Simulation summary

At the BEEF-vdW level, PbHgSe2 (P4/mmm) (on the lattice of PbHgTe2) shows a density of states within about 0.2 eV of the Fermi level of 0.604 states/eV per atom.

At the r²SCAN+rVV10 level, trigonal Sn3S3Se2Te (P3m1) (+1.6% biaxial strain in the (0001) plane, other dimensions held) (remark: doubtful: the average over energy may be far from the value at the Fermi level itself, and can even change the other way) shows a density of states within about 0.2 eV of the Fermi level of 0.132 states/eV per atom.

According to GGA-PBEsol, tetragonal LuCuP2 (P4/nmm) has a density of states within about 0.2 eV of the Fermi level of 0.193 states/eV per atom.

At the LDA+SOC level, tetragonal Ag3Ni (P4/mmm) shows a density of states within about 0.2 eV of the Fermi level of 0.592 states/eV per atom.

At the r²SCAN level, tetragonal CoRu2Pd (P4/mmm) shows a density of states within about 0.2 eV of the Fermi level of 1.125 states/eV per atom, a mean Fermi velocity of 3.741 10⁵ m/s, a spin polarisation near the Fermi level of -2.82 % and a largest spin moment on one atom of 1.595 μB.

At the WC level, cubic Pt7Ge (Fm-3m) shows a density of states within about 0.2 eV of the Fermi level of 1.092 states/eV per atom.

At the r²SCAN+rVV10 level, In4NAs3 (P3m1) (+3% uniaxial strain along [0001], other dimensions held) shows a density of states within about 0.2 eV of the Fermi level of 0.096 states/eV per atom, an energy relative to the unstrained cell of 9.100 meV/atom and a uniaxial stress, positive in tension of 3.793 GPa.

According to optB88-vdW, hexagonal MoNi3 (P63/mmc) has a density of states within about 0.2 eV of the Fermi level of 1.084 states/eV per atom and an energy relative to the Pmmn structure of 59.61 meV/atom.